Computed values

crystal & case & functional & remark & result \\
\hline
pristine CoSi$_2$(111) terminated by a complete Si–Co–Si triple layer & Si atom (in Cl5Si2; bonded to 2 Cl and Si, and to Co of the surface) of reacted Si2Cl6 (split into Cl5Si2 (on Co) and Cl (on Co and Si)), coverage 0.91 per nm² & r²SCAN ΔSCF on r²SCAN+rVV10 geometries & its lab check passed, but had no case like this; other products may be lower & Si 2p3/2 binding energy (referenced to the Fermi level, calibrated to one measured line) 100.67 eV; Si 2p3/2 binding energy shift relative to the substrate peak 1.28 eV; ΔBE_initial(Si 2p3/2) vs. substrate peak 0.77 eV; final-state relaxation term in BE(Si 2p3/2) − BE(substrate Si 2p3/2) 0.51 eV \\
clean Ta(110) & ordered monolayer of the phosphonic acid C6H7O3P (R-PO(OH)2 → RPO3H* + ½ H2, R = phenyl), 5.21 molecules per nm², 2 per cell & BEEF-vdW on rev-vdW-DF2 geometries & this kind of calculation missed its lab check; such changes were mostly too negative; a proton has passed between the heads, so the equation gives their average form & work function shift ΔΦ on coating -2.83 eV \\
clean Si(001)-2x1, rebonded SB-stepped & reaction AsH2C(CH3)3(g) → AsHC(CH3)3* + H* (dissociative adsorption) at the two atoms of the upper terrace's last dimer (bare Si and bare Si), 4.73 nm² cell & r²SCAN+rVV10 & not checked against measurements; a bare dimer is flat rather than buckled in some state; a structure isn't fully relaxed; the steps were kept buckled, though a level form with spins is lower in some methods & ΔE$_{rxn}$ from the separated reactants to the product -2.52 eV \\
amorphous In-Ga-Zn-O (In:Ga:Zn = 1:1:2) & O atom (bonded to 2 Ga and 2 Zn; to 2 Ga and 1 Zn without the defect; 3.51 Å from the defect) at an O vacancy (charge +2; the missing O was bonded to 1 In and 2 Ga; nearest metals In at 2.2 Å, Ga at 3.0 Å, Ga at 3.0 Å, Zn at 3.1 Å and Ga at 3.4 Å) & HSE06 on r²SCAN geometries & such values missed their lab check; a learned potential made the glass & C_Q(¹⁷O) -4.74 MHz \\